Calculated properties

compound; symmetry; theory; conduction-band effective mass [m₀]
orthorhombic InCl; Cmcm, orthorhombic; HSE06 with spin-orbit coupling where it matters; 0.28
orthorhombic Sb₂O₃; Iba2, orthorhombic; r2SCAN; 0.58
Na2AgSbS3; P21/m; r2SCAN; 0.73
Cs3AuCN2; Pmmm; r2SCAN+rVV10; 0.60
Ag2SeO3; Cm; r2SCAN; 2.07
cubic Tl₃TaS₄; I-43m, cubic; r2SCAN; 1.17
hexagonal YCuTe₂; P6₃mc, hexagonal; r2SCAN+rVV10; 0.56
rhombohedral CsK₂Au₃Bi₂; R-3m, rhombohedral; r2SCAN+rVV10; 0.21
orthorhombic In₅P₃S₂Br₂; Imm2, orthorhombic; r2SCAN+rVV10; 0.20
Ag2WSe4; I-42m; r2SCAN; 1.55
CsSnBr2Cl; Pmc21; r2SCAN+rVV10; 0.21
orthorhombic RbICl₂; Pnma, orthorhombic; r2SCAN+rVV10; 2.63
orthorhombic PbTiO₃; Amm2, orthorhombic; r2SCAN; 1.06
orthorhombic GeAsP; Cmc2₁, orthorhombic; r2SCAN+rVV10; 0.87
Bi2TeO6; Cmce; r2SCAN; 0.49
rhombohedral Tl₂PbSe₂; R-3m, rhombohedral; r2SCAN+rVV10; 0.20